Simulation summary

Calculations on PtSc₆Te₂ in P6̄2m with hybrid DFT (HSE06) yield a computed band gap of 0.0 eV.
With DFT (r2SCAN), we obtain for PtMg₂BaSi in I4mm a density of states within about 0.4 eV of the Fermi level of 0.383 states/eV per atom.
With hybrid DFT (HSE06), we obtain for a Pt atom occupying a Ru lattice site (PtRu) in GaRu₂B in C2/c (1/12 substitution) a density of states within about 0.4 eV of the Fermi level of 0.298 states/eV per atom.
Calculations on a neutral vacancy on the Se sublattice (VSe) (site 1 of 4) in LaKSiSe₄ in P2₁ (28-atom supercell) with TPSSh yield a computed widest gap near the Fermi level of 2.557 eV and a computed gap between filled and empty levels of 2.557 eV.
Calculations on HgCd₄SeTe₄ in Cm with HISS yield a computed band gap of 1.3 eV.
With DFT-PBEsol, we obtain for Ni₇Ir₃ in C2/m a computed band gap of 0.0 eV.
Calculations on a Br atom occupying a Se lattice site (BrSe) (next to 2 Mo and 1 Sn) in a sheet of MoSnSe₄ (1/24 substitution) with r²SCAN+SOC (remark: doubtful: it includes the strain energy of another functional's geometry) yield a substitution energy of -0.6 eV.
With hybrid DFT (HSE06), we obtain for the (110) surface of Sc5IrPt4 in P4/mmm (9.3 Å film) a work function of 3.8 eV.
Calculations on a (010)-oriented film of TaZrC₂ (about 9 Å thick, with aluminum in place of the outermost tantalum) with DFT (r2SCAN) yield a work function of 4.1 eV.
With HSE12s, we obtain for the (110) surface of HfPd2Ag in P4/mmm (12.0 Å film) a work function of 4.4 eV.
With hybrid DFT (HSE06), we obtain for Au₄SrBa (100) in Immm (4.7 Å thick film) a computed band gap of 0.0 eV.
With hybrid DFT (HSE06), we obtain for AuPdCa₂ in P4/mmm a density of states within about 0.4 eV of the Fermi level of 0.367 states/eV per atom.
Calculations on Ir₄Ta₄SrBa₃ in I4mm with PET-MAD-S 1.6 (machine-learned potential) yield a transverse speed of sound in a polycrystal of 1.690 km/s and an elastic Debye temperature of 183.3 K.
With PET-OMAD-S (machine-learned potential), we obtain for NbZrSi in Pnma a bulk modulus of 142 GPa.
Calculations on Cu₃Ni (112̄0) in R3̄m (6.2 Å thick film) with DFT-PBEsol yield a work function of 4.6 eV.
Calculations on CaGe₂P₂ in R3̄m with DFT (LDA) yield a density of states within about 0.4 eV of the Fermi level of 0.116 states/eV per atom.